We ran PET-MAD-S 1.6+D3(BJ) (machine-learned potential) on a freestanding sheet of trigonal Zr₃S₅Te (P31m) (1 monolayer) and found that its cleaving energy is 0.33 J m-2.

We ran rev-vdW-DF2 on monoclinic Ta₆W₂SeSTe₁₄ (Pm) and found that its mean atomic volume is 25.8 Å³ per atom.

When Ge substituting for Si (site 2 of 3) in CoSi4 (P3121) (1 in 24) is calculated with optPBE-vdW (remark: doubtful: it includes the strain energy of another functional's geometry), the ΔE_sub is 0.17 eV.

When Al substituting for Ge in pyrochlore Lu2Ge2O7 (Fd-3m) (1 in 8) is calculated with r2SCAN, the ΔE_sub is -1.44 eV.